DFT results

Crystal & Space group & Theory & Result \\
\hline
elpasolite K2NaFeF6 & - & r2SCAN+SOC & Fe orbital moment for magnetization along the c axis 0.011 Bohr magnetons; orbital contribution to the Fe magnetic moment with spins oriented along the a axis 0.011 Bohr magnetons \\
Fe5Ni2Ir & I4/mmm, no. 139 & r2SCAN+SOC & Ir orbital moment for magnetization along the c axis 0.090 Bohr magnetons; orbital contribution to the Ir magnetic moment with spins oriented along the a axis 0.096 Bohr magnetons \\
FeAu4 & I4/mmm, no. 139 & r2SCAN+SOC & Fe orbital moment for magnetization along the c axis 0.043 Bohr magnetons; orbital contribution to the Fe magnetic moment with spins oriented along the a axis 0.009 Bohr magnetons \\
FeRh2Ir & I-4m2, no. 119 & r2SCAN+SOC & μ_orb of Fe (spins ∥ [1 0 0.35]) 0.073 Bohr magnetons; μ_orb of Ir (spins ∥ [1 0 0.35]) -0.028 Bohr magnetons; orbital magnetic moment of iron with spins along the b axis 0.078 Bohr magnetons \\
FeNi5Al6 & Cmmm & r2SCAN+SOC & Fe orbital moment for magnetization along the c axis 0.027 Bohr magnetons; orbital magnetic moment of iron with spins along the b axis 0.027 Bohr magnetons \\
Ni3Rh4Si & I4/mmm, no. 139 & r2SCAN+SOC & Rh orbital moment for magnetization along the c axis 0.008 Bohr magnetons; orbital contribution to the Rh magnetic moment with spins oriented along the a axis 0.016 Bohr magnetons \\
CaFeO2I & C2/m, no. 12 & r2SCAN+SOC & μ_orb of Fe (spins ∥ [0.63 1 −0.40]) 0.018 Bohr magnetons; μ_orb of Fe (spins ∥ [−0.12 1 0.12]) 0.017 Bohr magnetons \\
Fe4RhIr & C2/m, no. 12 & r2SCAN+SOC & orbital magnetic moment of rhodium with spins along [301] 0.067 Bohr magnetons; orbital magnetic moment of iridium with spins along [301] 0.107 Bohr magnetons; μ_orb of Rh (spins ∥ [0.07 0 1]) 0.071 Bohr magnetons; μ_orb of Ir (spins ∥ [0.07 0 1]) 0.123 Bohr magnetons \\
BaLaMnSnO6 & Cm, no. 8 & r2SCAN+SOC & μ_orb of Mn (spins ∥ [−0.16 0 1]) -0.003 Bohr magnetons \\
Tl2MnCl6 & Fm-3m, no. 225 & r2SCAN+SOC & Mn orbital moment for magnetization along the c axis 0.003 Bohr magnetons; orbital contribution to the Mn magnetic moment with spins oriented along the a axis 0.003 Bohr magnetons \\
FeNi9Cu2 & P4/mmm, no. 123 & r2SCAN+SOC & Fe orbital moment for magnetization along the c axis 0.051 Bohr magnetons; orbital contribution to the Fe magnetic moment with spins oriented along the a axis 0.050 Bohr magnetons \\
KRhF6 & R-3, no. 148 & r2SCAN+SOC & μ_orb of Rh (spins ∥ [1 −0.01 0.52]) 0.137 Bohr magnetons; μ_orb of F (spins ∥ [1 −0.01 0.52]) 0.015 Bohr magnetons; μ_orb of Rh (spins ∥ [0.51 1 0]) 0.137 Bohr magnetons; μ_orb of F (spins ∥ [0.51 1 0]) 0.013 Bohr magnetons \\
ZrV4Mn5 & P4/mmm & r2SCAN+SOC & Zr orbital moment for magnetization along the c axis -0.029 Bohr magnetons; orbital contribution to the Zr magnetic moment with spins oriented along the a axis -0.018 Bohr magnetons \\
Ru2PdPt3 & P4/mmm, no. 123 & r2SCAN+SOC & Ru orbital moment for magnetization along the c axis 0.067 Bohr magnetons; orbital contribution to the Ru magnetic moment with spins oriented along the a axis 0.058 Bohr magnetons \\
MnCo4Ga3 & R-3m & r2SCAN+SOC & Mn orbital moment for magnetization along the c axis 0.013 Bohr magnetons; orbital contribution to the Mn magnetic moment with spins oriented along the a axis 0.017 Bohr magnetons \\
Zr2MnFe & P4/mmm & r2SCAN+SOC & Zr orbital moment for magnetization along the c axis -0.025 Bohr magnetons; Mn orbital moment for magnetization along the c axis -0.008 Bohr magnetons; Fe orbital moment for magnetization along the c axis 0.043 Bohr magnetons; orbital contribution to the Zr magnetic moment with spins oriented along the a axis -0.023 Bohr magnetons; orbital contribution to the Mn magnetic moment with spins oriented along the a axis -0.003 Bohr magnetons; orbital contribution to the Fe magnetic moment with spins oriented along the a axis 0.040 Bohr magnetons \\
Sr2IrO5 & Pnma & r2SCAN+SOC & orbital contribution to the Ir magnetic moment with spins oriented along the a axis -0.028 Bohr magnetons; Ir orbital moment for magnetization along the c axis -0.033 Bohr magnetons \\
La2CoNi3P4 & P-4m2, no. 115 & r2SCAN+SOC & La orbital moment for magnetization along the c axis -0.006 Bohr magnetons; orbital contribution to the La magnetic moment with spins oriented along the a axis -0.005 Bohr magnetons \\
LaCo5P3 & Cmcm, no. 63 & r2SCAN+SOC & orbital contribution to the La magnetic moment with spins oriented along the a axis -0.007 Bohr magnetons; orbital magnetic moment of lanthanum with spins along the b axis -0.007 Bohr magnetons \\
Ni2Pd3Pt3 & Pmmm & r2SCAN+SOC & Ni orbital moment for magnetization along the c axis 0.060 Bohr magnetons; orbital magnetic moment of nickel with spins along the b axis 0.032 Bohr magnetons \\
Y2CoOs3 & R-3m, no. 166 & r2SCAN+SOC & Y orbital moment for magnetization along the c axis -0.017 Bohr magnetons; orbital contribution to the Y magnetic moment with spins oriented along the a axis -0.007 Bohr magnetons \\
C5H11GdO8 & P21/m, no. 11 & r2SCAN+SOC & orbital magnetic moment of gadolinium with spins along the b axis 0.015 Bohr magnetons; μ_orb of Gd (spins ∥ [−0.05 0 1]) 0.014 Bohr magnetons \\
Fe2RuPt8 & C2/m, no. 12 & r2SCAN+SOC & orbital magnetic moment of iron with spins along the b axis 0.074 Bohr magnetons; orbital magnetic moment of ruthenium with spins along the b axis 0.082 Bohr magnetons; μ_orb of Fe (spins ∥ [0.40 0 1]) 0.081 Bohr magnetons; μ_orb of Ru (spins ∥ [0.40 0 1]) 0.073 Bohr magnetons \\
Ta3Mn4Ga & P4/mmm, no. 123 & r2SCAN+SOC & Ga orbital moment for magnetization along the c axis -0.005 Bohr magnetons; orbital contribution to the Ga magnetic moment with spins oriented along the a axis -0.004 Bohr magnetons \\